* SrLaZnIn in F-43m: HSE06 hybrid DFT volume 30.4 Å³/atom
* Ag2CuPS4 in #82: DFT-LDA volume 18.9 Å³/atom
* CaCuSn in #129: HSE06 hybrid DFT volume 23.6 Å³/atom
* Sc2ZnAl in P4/mmm, +3% biaxial strain in the (110) plane: PET-OMAD-S (machine-learned potential) volume 19.3 Å³/atom